DFT results

Formula  System  Functional  Remark  Precursor-state adsorption energy before reaction (negative = bound) [eV]  Reaction energy after desorption of the gaseous product, relative to the separated reactants [eV]  Reaction energy from separated reactants to adsorbed products, before desorption [eV]  E_des of the gaseous product [eV]
amorphous SiO2 with 4.1 OH/nm²  reaction O-SiH2I* + H2O → O-SiH2(OH)* + HI (co-reactant's ligand exchange; following O-H* + SiH2I2 → O-SiH2I* + HI; the grafted Si is bonded to one O of the surface), 1.45 nm² supercell  ωB97M-V//r²SCAN+rVV10 with a CCSD(T) cluster correction  not checked against measurements; one patch of a glass that a learned potential made  -0.50  -0.29  -0.69  0.40